Computed values

Formula	Symmetry	System	Theory	Peak relaxation-time-normalized power factor at 300 K with S at least 100 μV K⁻¹ in absolute value [×10¹⁰ W/(m K² s)]	Peak relaxation-time-normalized power factor at 600 K with S at least 100 μV K⁻¹ in absolute value [×10¹⁰ W/(m K² s)]	Peak relaxation-time-normalized power factor at 900 K with S at least 100 μV K⁻¹ in absolute value [×10¹⁰ W/(m K² s)]
ordered Mg0.75Cd0.25Te	#215	n-type conduction	HSE06 + spin-orbit coupling	1.7	5.2	14